{"formula": "orthorhombic Li2US4", "sg": "Imma", "xc": "DFT (r2SCAN)", "first-neighbor distance r(U–S) [Å]": 2.43, "first-neighbor distance r(Li–S) [Å]": 2.45}